First-principles data

Within HSE06 with spin–orbit coupling, p-type carriers in MgCuAs [P4/nmm] is found to have a peak τ-scaled power factor σS²/τ at room temperature of 12 ×10¹⁰ W/(m K² s), a peak τ-scaled power factor σS²/τ at 600 K of 30 ×10¹⁰ W/(m K² s) and a peak τ-scaled power factor σS²/τ at 900 K of 50 ×10¹⁰ W/(m K² s).